DFT results

HISS gives missing O atom near the interface of amorphous Y2O3 with amorphous SiO2 (1.3 Å deep in the a-SiO2 layer measured from interface 1, bonded to 2 Si and 1 Y) (remark: one site in one model; a metastable level in HSE06; includes a wider rearrangement of the stack; not converged with the cell's size; the same calculation in HSE06 missed its lab check) an Et − Ev (+2/+1), a-Y2O3 of 3.26 eV and an Et − Ev (+1/0), a-Y2O3 of 2.39 eV.